Simulation summary

1. monoclinic Pt2PdCs2S4 (C2/m, No. 12): GW (G0W0@PBEsol) calculated Eg 2.1 eV